Calculated properties

According to GGA-PBEsol, Sn2Te3Se (space group R-3m, no. 166) has a compression modulus of 29 GPa.

According to MACE-MPA-0 (machine-learned potential), SnInAgO4 (space group Pmc21, no. 26) has a compression modulus of 98 GPa.

At the MACE-MPA-0 (machine-learned potential) level, Cu2TeSe (space group P-6m2, no. 187) (remark: doubtful: it relaxed to a cell whose proportions differ from the given one's by over 8%) shows a compression modulus of 75 GPa.

According to GGA-PBEsol, GaIn5N6 (space group P31m, no. 157) has a compression modulus of 143 GPa.

At the PET-OMat-S (machine-learned potential) level, ZnNiNb6 (space group Pm-3, no. 200) shows a compression modulus of 160 GPa.

According to PET-MAD-S 1.6 (machine-learned potential), Cd2K2PSb (space group P3m1, no. 156) has a compression modulus of 22 GPa.

According to PBE+U, LiK2Sb (space group Cmcm, no. 63) has a compression modulus of 14 GPa.

At the PET-OMAD-S (machine-learned potential) level, InSc6B2Sb (space group P4/mmm, no. 123) shows a compression modulus of 82 GPa.

At the GGA-PBEsol level, K4SnTe4 (space group P-43m) shows a compression modulus of 13 GPa.

According to GFN1-xTB (tight binding), AlP (space group Pa-3) has a compression modulus of 66 GPa. Experiment gives AlP (F-43m) a bulk modulus of 95 GPa.

At the r2SCAN meta-GGA level, half-Heusler ScNiBi (space group F-43m) shows a compression modulus of 98 GPa.

According to DFT-LDA, PdIr3 (space group Pm-3m, no. 221) has a compression modulus of 359 GPa.